DFT results

- AgInTe2(001) deposited on TiO2(100) (P42/mnm): r²SCAN+rVV10 with HSE06 band edges band offset VBM(AgInTe2) − VBM(TiO2) 2.03 eV, band offset CBM(AgInTe2) − CBM(TiO2) -0.551 eV
- Cmcm KCuO2(010) on P-3m1 Nd2O2S(0001): r²SCAN+rVV10 with HSE06 band edges (remark: 4f levels left out) band offset VBM(KCuO2) − VBM(Nd2O2S) 0.615 eV, band offset CBM(KCuO2) − CBM(Nd2O2S) -0.334 eV
- SnO(001) deposited on Cu2ZnGeSe4(001): r²SCAN+rVV10 with HSE06 band edges band offset VBM(SnO) − VBM(Cu2ZnGeSe4) 0.387 eV, band offset CBM(SnO) − CBM(Cu2ZnGeSe4) -0.166 eV
- Li2CeN2(0001) deposited on GeSb2Te4(0001): r²SCAN+rVV10 with HSE06 band edges band offset VBM(Li2CeN2) − VBM(GeSb2Te4) -0.223 eV, band offset CBM(Li2CeN2) − CBM(GeSb2Te4) 2.23 eV